Within RPBE//rev-vdW-DF2, HCN* dissociation to CN* + H* on the CoSi<sub>2</sub>(110) surface exposing both Co and Si (remark: not checked against measurements) is found to have an energy of reaction with all species adsorbed separately of 0.41 eV.

SiF<sub>3</sub>CH<sub>3</sub>* → SiF<sub>2</sub>CH<sub>3</sub>* + F* on the Si-terminated C54-TiSi<sub>2</sub>(111) surface was studied in rev-vdW-DF2 (remark: not checked against measurements), where its energy of reaction with all species adsorbed separately equals 0.21 eV.

Within r²SCAN+rVV10//rev-vdW-DF2, HCOO* → HCO* + O* on Mo(321) (remark: not checked against measurements) is found to have an energy of reaction with all species adsorbed separately of -1.34 eV.

Within optB88-vdW//rev-vdW-DF2, cleavage of AlH(CH<sub>3</sub>)* into AlH* and CH<sub>3</sub>* on γ-TiAl(110) terminated by Al (remark: this method puts whole depositions too far uphill) is found to have an energy of reaction with all species adsorbed separately of 0.38 eV.

Within rev-vdW-DF2, the reaction Ru(EtCp)* + H* → Ru* + EtCpH* on Ru(0001) (EtCpH: 1-ethylcyclopentadiene) (remark: this method puts whole depositions too far uphill) is found to have an energy of reaction with all species adsorbed separately of 0.73 eV.

the reaction SiBr3CH3* → SiBr2CH3* + Br* on W(110) was studied in rev-vdW-DF2 (remark: not checked against measurements), where its energy of reaction with all species adsorbed separately equals -2.65 eV.

Within optB88-vdW//rev-vdW-DF2, AlH(CH<sub>3</sub>)F* dissociation to Al(CH<sub>3</sub>)F* + H* on the IrAl(110) surface exposing both Al and Ir (remark: this method puts whole depositions too far uphill; a bond is so stretched that an adsorbate may be little more than its pieces) is found to have an energy of reaction with all species adsorbed separately of 0.05 eV.

Within r²SCAN+rVV10//rev-vdW-DF2, CH<sub>3</sub>N* dissociation to CH<sub>3</sub>* + N* on the NiSi(111) surface exposing both Ni and Si (remark: not checked against measurements) is found to have an energy of reaction with all species adsorbed separately of -0.57 eV.

H abstraction from adsorbed SiH<sub>2</sub>OC(CH<sub>3</sub>)(CHC(CH<sub>3</sub>)(O)), giving SiHOC(CH<sub>3</sub>)(CHC(CH<sub>3</sub>)(O))* + H*, on Rh(211) was studied in rev-vdW-DF2 (remark: not checked against measurements; a bond is so stretched that an adsorbate may be little more than its pieces), where its energy of reaction with all species adsorbed separately equals -0.60 eV.

The reaction O-H* + Hf(OiPr)4 → O-Hf(OiPr)3* + iPrOH (Hf(OiPr)4 = tetraisopropoxohafnium) on Cu<sub>2</sub>O(100) with 5.6 bridging OH per 100 Å² (model for the native oxide on copper) (A = 1.43 nm² per cell) was studied in optB88-vdW//r²SCAN+rVV10 (remark: not checked against measurements), where its reaction energy with the products still adsorbed, referenced to the separated reactants equals -1.97 eV, its E(separated products) − E(separated reactants) equals -1.18 eV and its byproduct desorption energy, E<sub>des</sub> equals 0.79 eV.

Within rev-vdW-DF2, the surface step Al(C<sub>2</sub>H<sub>5</sub>)<sub>3</sub>* + TaF<sub>5</sub>* → Al(C<sub>2</sub>H<sub>5</sub>)<sub>3</sub>F* + TaF<sub>4</sub>* on the aluminum-terminated (110) face of Al<sub>3</sub>Ta (remark: this method puts whole depositions too far uphill) is found to have an energy of reaction with all species adsorbed separately of -0.20 eV.

The reaction [C5H9O2]* + Mo(CO)6 → [C5H9O2]Mo(CO)5* + CO at a full inhibitor layer of pivalic acid (bound by tBuCOOH + NH2* → C5H9O2* + NH3; 3.4 per nm²) on non-crystalline Si<sub>3</sub>N<sub>4</sub> with 4.3 surface NH<sub>2</sub> and 4.3 surface NH per square nanometer (A = 1.16 nm² per cell) was studied in optB88-vdW//r²SCAN+rVV10 (remark: not checked against measurements; its edge-sharing tetrahedra may be unusually reactive; one patch of a glass that a learned potential made; the slab has a lower form), where its reaction energy with the products still adsorbed, referenced to the separated reactants equals 1.23 eV and its E(separated products) − E(separated reactants) equals 1.28 eV.

Within optB88-vdW//rev-vdW-DF2, splitting of chemisorbed C<sub>2</sub>H<sub>6</sub> into adsorbed C<sub>2</sub>H<sub>5</sub> and a hydrogen adatom on Si-terminated NbSi<sub>2</sub>(10-12) (remark: not checked against measurements) is found to have an energy of reaction with all species adsorbed separately of -0.32 eV.

Within r²SCAN+rVV10, the reaction Hf(NMe2)4 → HfC8H24N4(H)* (in which the surface's O-H bond parts, with what it took from the surface in brackets; Hf(NMe2)4 = tetrakis(dimethylamido)hafnium) at a full inhibitor layer of hexafluoroacetylacetone (enol) (bound by Hhfac + OH* → C5HO2F6* + H2O; 2.5 per nm²) on amorphous HfO2 with 6.7 OH per nm² (1.19 nm² cell) (remark: not checked against measurements; one patch of a glass that a learned potential made; other bonds change too) is found to have a reaction energy with the products still adsorbed, referenced to the separated reactants of -0.33 eV.

The reaction HBpin → B(pin)* + H* (HBpin = pinacolborane) on TiN(100) (clean surface) (A = 1.16 nm² per cell) was studied in r²SCAN+rVV10 (remark: not checked against measurements), where its reaction energy with the products still adsorbed, referenced to the separated reactants equals -0.85 eV.

Within r²SCAN+rVV10//rev-vdW-DF2, the reaction cyclo[CCHCHCHCH]* → CHCHCHCHC* on Si-terminated ZrSi2(021) (axes c < a < b) (remark: not checked against measurements) is found to have an energy of reaction with all species adsorbed separately of 0.25 eV.